Simulation summary

## c-BN, complex of magnesium incorporated on the boron sublattice and carbon incorporated on the nitrogen sublattice, charge -1, spin 1/2, about C3v symmetry, nucleus: B with 4 N at 1.54 to 1.57 Å, 3.73 Å from the atom with the most spin, mean of 3 alike
r2SCAN on HSE06 geometries results
remark: in a test radical the isotropic part was over 25% off the all-electron value
¹¹B isotropic HFCC: 7.21 MHz
b(¹¹B) (A∥ = a + 2b): 1.46 MHz